DFT results

We ran LDA (charged gate) on CN|Si2|CN at +2% strain with 20×10¹² holes per cm² and found that its bandgap Stark shift is -8 meV, its V_g is -6.37 V and its capacitance equivalent thickness is 1.70 nm.